Computed values

Q: What does GGA-PBEsol give for Al2PAs (R3m)?
A: The elastic constant C13 is 39.29 GPa, the elastic constant C33 is 149.4 GPa and the elastic constant C44 is 37.16 GPa.

Q: What does r²SCAN give for VNbTaN3 (P3m1) (P = 8 GPa)?
A: The computed band gap is 0.0 eV.